DFT results

Within r²SCAN+D3(BJ)-ATM, Ga4PAsSb2 (P3m1) is found to have a formation enthalpy of -0.27 eV per atom.